DFT results

Task: estimate the r2SCAN result for Sn (space group I41/amd) (white-tin-type structure, in shear on (010) along [001], other stresses relaxed).
Answer: shear modulus G at small strain 27.2 GPa